First-principles data

With HSE06+D3, we obtain for TeAsCl (space group P3m1) an elastic stiffness coefficient c33 of 25.20 GPa, an elastic stiffness coefficient c44 of 9.63 GPa and a Hill-averaged Poisson ratio of 0.226. Calculations on BaCdPCl (space group R3m) (on the lattice of BaSrPCl) with DFT (r2SCAN) yield an elastic stiffness coefficient c33 of 4.83 GPa, an elastic stiffness coefficient c44 of 1.45 GPa and a Hill-averaged Poisson ratio of 0.216. Calculations on Zr6SiP2 (space group P-62m) with DFT (PBEsol) yield an elastic stiffness coefficient c33 of 227.6 GPa, an elastic stiffness coefficient c44 of 90.66 GPa, a Hill-averaged Poisson ratio of 0.271, a polycrystalline P-wave velocity of 6.269 km/s, a vt (polycrystal) of 3.516 km/s and a Debye temperature from elastic constants of 440.5 K. Calculations on Ti4PdCu (space group P4/mmm) (on the lattice of Zr4PdCu) with DFT (r2SCAN) yield an elastic stiffness coefficient c33 of 52.67 GPa, an elastic stiffness coefficient c44 of 37.19 GPa, a Hill-averaged Poisson ratio of 0.201, a polycrystalline P-wave velocity of 3.956 km/s, a vt (polycrystal) of 2.420 km/s and a Debye temperature from elastic constants of 294.5 K. With rVV10, we obtain for WSSe (space group R3m) an elastic stiffness coefficient c33 of 52.27 GPa, an elastic stiffness coefficient c44 of 13.75 GPa and a Hill-averaged Poisson ratio of 0.238. Calculations on the titanium molybdenum carbide Ti3MoC4 (space group R-3m) with DFT (PBEsol) yield an elastic stiffness coefficient c33 of 533.0 GPa, an elastic stiffness coefficient c44 of 219.3 GPa, a Hill-averaged Poisson ratio of 0.213, a polycrystalline P-wave velocity of 9.722 km/s, a vt (polycrystal) of 5.871 km/s and a Debye temperature from elastic constants of 898.9 K. With DFT (r2SCAN), we obtain for Al3NP2 (space group P3m1) (on the lattice of Ga3NP2) an elastic stiffness coefficient c33 of 238.3 GPa, an elastic stiffness coefficient c44 of 49.90 GPa, a Hill-averaged Poisson ratio of 0.278, a polycrystalline P-wave velocity of 8.172 km/s, a vt (polycrystal) of 4.532 km/s and a Debye temperature from elastic constants of 582.1 K. With N12, we obtain for the magnesium cadmium beryllium telluride MgCdBe2Te4 (space group P3m1) an elastic stiffness coefficient c33 of 99.25 GPa, an elastic stiffness coefficient c44 of 12.38 GPa, a Hill-averaged Poisson ratio of 0.305, a polycrystalline P-wave velocity of 3.623 km/s, a vt (polycrystal) of 1.918 km/s and a Debye temperature from elastic constants of 211.1 K.